First-principles data

| compound | symmetry | functional | orientationally averaged electronic relative permittivity εr,∞ | long-wavelength index of refraction (isotropic average) |
|---|---|---|---|---|
| InGa5N6 | No. 157 | r2SCAN+D3(BJ) | 5.719 | 2.391 |